DFT results

[r2SCAN's bands fitted to HSE06's (with spin-orbit coupling)] Cu2ZnSiTe2Se2 (C2), temperature: 600, bands: hse06, carriers: electrons, doping: 19: SOC-included HSE06 gap of the input bands = 1.36 eV
[r2SCAN+rVV10] orthorhombic Ag3SbSe4(010) slab (Pmn21, No. 31): ionization energy = 5.44 eV
[r2SCAN meta-GGA] tetragonal Ti2HfScSb2 (I4mm, No. 107): mean atomic volume = 20.6 Å^3/atom
[r2SCAN with the gap of HSE06, with independent particles] wurtz-stannite MgCu2SiSe4: imaginary part of the film's refractive index at 193 nm = 1.36, n (film, λ = 193 nm) = 2.66